* zincblende Ge0.5Si0.5, Zr at the Ge position, ordered structure, neutral charge state, off-center Zr: DFT (PBEsol) (remark: from a small supercell, whose images affect the defect strongly) on-site force constant of Zr (softest direction) 6.3 eV/Å², on-site force constant of Zr (intermediate direction) 14.6 eV/Å², on-site force constant of Zr (stiffest direction) 14.6 eV/Å²